[TM] Bi₂AsSe₂ (#12) (remark: doubtful: the gap is so narrow that the bands may be crossed or inverted): calculated band gap = 0.06 eV